{"formula": "monoclinic Pr2SiO4Te", "xc": "r²SCAN", "electron DOS mass mde [m0]": 2.2, "Nc at room temperature [per cm³]": 8e+19, "energy separation between the two lowest conduction bands [eV]": 0.49, "effective mass of a hole (m*h) [m0]": 0.82, "hole DOS effective mass [m0]": 1.8, "effective density of states in the valence band at room temperature [per cm³]": 6e+19}
{"formula": "AgMnS2", "sg": "P-1", "xc": "r²SCAN", "electron DOS mass mde [m0]": 0.80, "Nc at room temperature [per cm³]": 1.8e+19, "separation between the lowest conduction band and the next one of the same spin [eV]": 1.56, "effective mass of a hole (m*h) [m0]": 0.76, "hole DOS effective mass [m0]": 1.3, "effective density of states in the valence band at room temperature [per cm³]": 3.8e+19}
{"formula": "orthorhombic Cs2Mg3SiAs4", "sg": "#21", "xc": "r²SCAN+rVV10", "electron DOS mass mde [m0]": 1.4, "Nc at room temperature [per cm³]": 4.3e+19, "energy separation between the two lowest conduction bands [eV]": 0.19, "effective mass of a hole (m*h) [m0]": 0.95, "hole DOS effective mass [m0]": 1.0, "effective density of states in the valence band at room temperature [per cm³]": 2.6e+19}
{"formula": "FeSbO2F2", "sg": "C2/c", "xc": "r²SCAN+U", "electron DOS mass mde [m0]": 7.4, "Nc at room temperature [per cm³]": 5.1e+20, "separation between the lowest conduction band and the next one of the same spin [eV]": 0.00, "effective mass of a hole (m*h) [m0]": 1.8, "hole DOS effective mass [m0]": 3.7, "effective density of states in the valence band at room temperature [per cm³]": 1.8e+20}
{"formula": "K3IrF8", "sg": "I4/mmm", "xc": "r²SCAN", "electron DOS mass mde [m0]": 34, "Nc at room temperature [per cm³]": 4.9e+21, "energy separation between the two lowest conduction bands [eV]": 0.00, "effective mass of a hole (m*h) [m0]": 35, "hole DOS effective mass [m0]": 30, "effective density of states in the valence band at room temperature [per cm³]": 4.1e+21}
{"formula": "ZnScGaO4", "sg": "Imma", "xc": "r²SCAN", "electron DOS mass mde [m0]": 0.31, "Nc at room temperature [per cm³]": 4.4e+18, "energy separation between the two lowest conduction bands [eV]": 1.52, "effective mass of a hole (m*h) [m0]": 2.0, "hole DOS effective mass [m0]": 3.9, "effective density of states in the valence band at room temperature [per cm³]": 2e+20}
{"formula": "Sr2MnNbO6", "sg": "C2/c", "xc": "r²SCAN+U", "electron DOS mass mde [m0]": 3.4, "Nc at room temperature [per cm³]": 1.6e+20, "separation between the lowest conduction band and the next one of the same spin [eV]": 0.39, "effective mass of a hole (m*h) [m0]": 1.2, "hole DOS effective mass [m0]": 1.2, "effective density of states in the valence band at room temperature [per cm³]": 3.3e+19}
{"formula": "triclinic LaY3Mo4O14", "sg": "#2", "xc": "r²SCAN+U", "electron DOS mass mde [m0]": 1.3, "Nc at room temperature [per cm³]": 3.7e+19, "separation between the lowest conduction band and the next one of the same spin [eV]": 0.48, "separation between the spin-up and spin-down conduction band minima [eV]": 1.26, "effective mass of a hole (m*h) [m0]": 2.3, "hole DOS effective mass [m0]": 2.5}
{"formula": "orthorhombic strontium monoaluminate", "sg": "#40", "xc": "r²SCAN", "electron DOS mass mde [m0]": 0.46, "Nc at room temperature [per cm³]": 7.8e+18, "energy separation between the two lowest conduction bands [eV]": 1.70, "effective mass of a hole (m*h) [m0]": 3.1, "hole DOS effective mass [m0]": 4.8, "effective density of states in the valence band at room temperature [per cm³]": 2.7e+20}
{"formula": "C12H11F3N6", "sg": "P-1", "xc": "r²SCAN+rVV10", "electron DOS mass mde [m0]": 13, "Nc at room temperature [per cm³]": 1.2e+21, "energy separation between the two lowest conduction bands [eV]": 0.01, "hole DOS effective mass [m0]": 19, "effective density of states in the valence band at room temperature [per cm³]": 2.1e+21, "energy separation ΔE to the next valence band [eV]": 0.00}
{"formula": "monoclinic C38H32As2", "sg": "#5", "xc": "r²SCAN+rVV10", "electron DOS mass mde [m0]": 8.3, "Nc at room temperature [per cm³]": 5.9e+20, "energy separation between the two lowest conduction bands [eV]": 0.00, "effective mass of a hole (m*h) [m0]": 24, "hole DOS effective mass [m0]": 8.1, "effective density of states in the valence band at room temperature [per cm³]": 5.8e+20}
{"formula": "monoclinic Na2FeRhO4", "sg": "#10", "xc": "r²SCAN+U", "electron DOS mass mde [m0]": 3.9, "Nc at room temperature [per cm³]": 1.9e+20, "separation between the lowest conduction band and the next one of the same spin [eV]": 0.28, "effective mass of a hole (m*h) [m0]": 2.4, "hole DOS effective mass [m0]": 2.9, "effective density of states in the valence band at room temperature [per cm³]": 1.2e+20}
{"formula": "rhombohedral lanthanum orthochromite", "xc": "r²SCAN+U", "electron DOS mass mde [m0]": 6.4, "Nc at room temperature [per cm³]": 4.1e+20, "separation between the lowest conduction band and the next one of the same spin [eV]": 0.00, "effective mass of a hole (m*h) [m0]": 4.3, "hole DOS effective mass [m0]": 8.8, "effective density of states in the valence band at room temperature [per cm³]": 6.6e+20}
{"formula": "triclinic C12H13N3O3", "sg": "#2", "xc": "r²SCAN+rVV10", "electron DOS mass mde [m0]": 11, "Nc at room temperature [per cm³]": 8.6e+20, "energy separation between the two lowest conduction bands [eV]": 0.08, "effective mass of a hole (m*h) [m0]": 6.3, "hole DOS effective mass [m0]": 7.1, "effective density of states in the valence band at room temperature [per cm³]": 4.8e+20}
{"formula": "cubic C3H3MnNaO6", "sg": "#198", "xc": "r²SCAN+U+rVV10", "electron DOS mass mde [m0]": 18, "Nc at room temperature [per cm³]": 1.9e+21, "separation between the lowest conduction band and the next one of the same spin [eV]": 0.00, "hole DOS effective mass [m0]": 22, "effective density of states in the valence band at room temperature [per cm³]": 2.6e+21, "E(VB) − E(VB−1) in the spin channel of the valence-band maximum [eV]": 0.00}
{"formula": "triclinic Lu3Y13O24", "sg": "#1", "xc": "r²SCAN", "electron DOS mass mde [m0]": 0.54, "Nc at room temperature [per cm³]": 9.8e+18, "energy separation between the two lowest conduction bands [eV]": 0.60, "effective mass of a hole (m*h) [m0]": 7.8, "hole DOS effective mass [m0]": 10, "effective density of states in the valence band at room temperature [per cm³]": 8e+20}
{"formula": "orthorhombic CsLiUSe3", "sg": "#63", "xc": "r²SCAN+rVV10", "electron DOS mass mde [m0]": 8.7, "Nc at room temperature [per cm³]": 6.5e+20, "separation between the lowest conduction band and the next one of the same spin [eV]": 0.00, "effective mass of a hole (m*h) [m0]": 8.3, "hole DOS effective mass [m0]": 10, "effective density of states in the valence band at room temperature [per cm³]": 8.2e+20}
{"formula": "monoclinic K3CeAc2Se6", "sg": "#12", "xc": "r²SCAN+rVV10", "electron DOS mass mde [m0]": 14, "Nc at room temperature [per cm³]": 1.3e+21, "separation between the lowest conduction band and the next one of the same spin [eV]": 0.00, "separation between the spin-up and spin-down conduction band minima [eV]": 0.18, "hole DOS effective mass [m0]": 19, "effective density of states in the valence band at room temperature [per cm³]": 2.1e+21}
{"formula": "trigonal CaGeIrO6", "sg": "#163", "xc": "r²SCAN", "electron DOS mass mde [m0]": 2.4, "Nc at room temperature [per cm³]": 9.2e+19, "separation between the lowest conduction band and the next one of the same spin [eV]": 0.00, "effective mass of a hole (m*h) [m0]": 2.9, "hole DOS effective mass [m0]": 4.1, "effective density of states in the valence band at room temperature [per cm³]": 2.1e+20}
{"formula": "monoclinic YBS3O12", "sg": "#15", "xc": "r²SCAN", "electron DOS mass mde [m0]": 9.2, "Nc at room temperature [per cm³]": 7.1e+20, "energy separation between the two lowest conduction bands [eV]": 0.00, "effective mass of a hole (m*h) [m0]": 26, "hole DOS effective mass [m0]": 17, "effective density of states in the valence band at room temperature [per cm³]": 1.8e+21}
{"formula": "K3In3RhO8", "sg": "R-3m", "xc": "r²SCAN", "electron DOS mass mde [m0]": 1.4, "Nc at room temperature [per cm³]": 4.2e+19, "separation between the lowest conduction band and the next one of the same spin [eV]": 2.32, "separation between the spin-up and spin-down conduction band minima [eV]": 1.98, "effective mass of a hole (m*h) [m0]": 5.6, "hole DOS effective mass [m0]": 5.0}
{"formula": "Cs4KTl3Br8", "sg": "R-3m", "xc": "r²SCAN+rVV10", "electron DOS mass mde [m0]": 0.54, "Nc at room temperature [per cm³]": 1e+19, "energy separation between the two lowest conduction bands [eV]": 0.59, "effective mass of a hole (m*h) [m0]": 2.4, "hole DOS effective mass [m0]": 4.4, "effective density of states in the valence band at room temperature [per cm³]": 2.3e+20}
{"formula": "Ba2Sr3Nb10O30", "sg": "P1", "xc": "r²SCAN", "electron DOS mass mde [m0]": 2.3, "Nc at room temperature [per cm³]": 9e+19, "energy separation between the two lowest conduction bands [eV]": 0.07, "effective mass of a hole (m*h) [m0]": 3.0, "hole DOS effective mass [m0]": 4.5, "effective density of states in the valence band at room temperature [per cm³]": 2.4e+20}
{"formula": "monoclinic Ca5Sn2N6", "sg": "#12", "xc": "r²SCAN", "electron DOS mass mde [m0]": 0.31, "Nc at room temperature [per cm³]": 4.3e+18, "energy separation between the two lowest conduction bands [eV]": 0.99, "effective mass of a hole (m*h) [m0]": 3.3, "hole DOS effective mass [m0]": 5.0, "effective density of states in the valence band at room temperature [per cm³]": 2.8e+20}
{"formula": "triclinic C20H26Cl4F2N8P4", "sg": "#2", "xc": "r²SCAN+rVV10", "electron DOS mass mde [m0]": 8.6, "Nc at room temperature [per cm³]": 6.4e+20, "energy separation between the two lowest conduction bands [eV]": 0.01, "effective mass of a hole (m*h) [m0]": 11, "hole DOS effective mass [m0]": 8.5, "effective density of states in the valence band at room temperature [per cm³]": 6.2e+20}
{"formula": "triclinic Li8Ti4O11", "sg": "#1", "xc": "r²SCAN+U", "electron DOS mass mde [m0]": 5.5, "Nc at room temperature [per cm³]": 3.2e+20, "energy separation between the two lowest conduction bands [eV]": 0.05, "effective mass of a hole (m*h) [m0]": 4.1, "hole DOS effective mass [m0]": 3.8, "effective density of states in the valence band at room temperature [per cm³]": 1.9e+20}
{"formula": "monoclinic K3NaPu2O6", "sg": "#12", "xc": "r²SCAN", "electron DOS mass mde [m0]": 12, "Nc at room temperature [per cm³]": 1e+21, "separation between the lowest conduction band and the next one of the same spin [eV]": 0.09, "separation between the spin-up and spin-down conduction band minima [eV]": 1.19, "effective mass of a hole (m*h) [m0]": 2.5, "hole DOS effective mass [m0]": 2.6}
{"formula": "tetragonal Cs2MnF5", "sg": "#123", "xc": "r²SCAN+U", "electron DOS mass mde [m0]": 16, "Nc at room temperature [per cm³]": 1.6e+21, "separation between the lowest conduction band and the next one of the same spin [eV]": 1.93, "effective mass of a hole (m*h) [m0]": 3.1, "hole DOS effective mass [m0]": 12, "effective density of states in the valence band at room temperature [per cm³]": 1e+21}
{"formula": "triclinic Li2NiW2O8", "sg": "#2", "xc": "r²SCAN+U", "electron DOS mass mde [m0]": 8.5, "Nc at room temperature [per cm³]": 6.2e+20, "separation between the lowest conduction band and the next one of the same spin [eV]": 0.02, "effective mass of a hole (m*h) [m0]": 2.6, "hole DOS effective mass [m0]": 5.1, "effective density of states in the valence band at room temperature [per cm³]": 2.9e+20}
{"formula": "tetragonal Ga2TeS2", "sg": "#109", "xc": "r²SCAN+rVV10", "electron DOS mass mde [m0]": 1.1, "Nc at room temperature [per cm³]": 2.8e+19, "energy separation between the two lowest conduction bands [eV]": 0.81, "effective mass of a hole (m*h) [m0]": 2.3, "hole DOS effective mass [m0]": 7.4, "effective density of states in the valence band at room temperature [per cm³]": 5e+20}
{"formula": "Tl(BF4)F", "sg": "P-1", "xc": "r²SCAN", "electron DOS mass mde [m0]": 6.4, "Nc at room temperature [per cm³]": 4.1e+20, "energy separation between the two lowest conduction bands [eV]": 3.73, "effective mass of a hole (m*h) [m0]": 3.0, "hole DOS effective mass [m0]": 4.8, "effective density of states in the valence band at room temperature [per cm³]": 2.6e+20}
{"formula": "Sc3TaO7", "sg": "Cmcm", "xc": "r²SCAN", "electron DOS mass mde [m0]": 1.4, "Nc at room temperature [per cm³]": 4e+19, "energy separation between the two lowest conduction bands [eV]": 0.36, "effective mass of a hole (m*h) [m0]": 1.8, "hole DOS effective mass [m0]": 1.9, "effective density of states in the valence band at room temperature [per cm³]": 6.5e+19}